monoclinic HfO2 (space group P21/c), Sc on Hf's site next to W on Hf's site, charge 0, spin 1/2, about C1 symmetry, nucleus: O with 1 W at 1.90 Å, 1 Hf at 2.10 Å and 1 Sc at 2.26 Å, 1.9 Å from the atom with the most spin
functional: HSE06 hybrid DFT
isotropic ¹⁷O hyperfine coupling a: 0.47 MHz
axial ¹⁷O hyperfine coupling b (A∥ = a + 2b): -6.34 MHz
quadrupole coupling eQVzz/h of ¹⁷O: -2.75 MHz
field-gradient asymmetry η: 0.51
net spin on the atom (in its Voronoi cell): 0.035 electrons
net p spin on the atom (in its PAW sphere): 0.012 electrons

α-Al$_{2}$O$_{3}$ (space group R$\bar{3}$c), vanadium dopant on an aluminum site, charge 0, spin 1, about C3 symmetry, nucleus: O with 3 Al at 1.85 to 1.99 Å and 1 V at 2.03 Å, 2.03 Å from the atom with the most spin, mean of 3 alike
functional: DD-PBE0 on HSE06 geometries
isotropic ¹⁷O hyperfine coupling a: 0.34 MHz
axial ¹⁷O hyperfine coupling b (A∥ = a + 2b): 0.81 MHz
quadrupole coupling eQVzz/h of ¹⁷O: 2.49 MHz
net spin on the atom (in its Voronoi cell): 0.014 electrons